* a 5-layer stack of InSe in AbbA BccB CaaC AbbA CaaC stacking, sites lettered from the bottom, anions in capitals: HSE06 on r2SCAN+rVV10 geometries (remark: not checked against measurements) CBM at Γ vs. vacuum (top surface) -4.454 eV, layer 1 character of the conduction-band minimum (bottom layer = 1) 12 %, layer 2 character of the conduction-band minimum (bottom layer = 1) 22 %, layer 3 character of the conduction-band minimum (bottom layer = 1) 28 %, layer 4 character of the conduction-band minimum (bottom layer = 1) 25 %, layer 5 character of the conduction-band minimum (bottom layer = 1) 14 %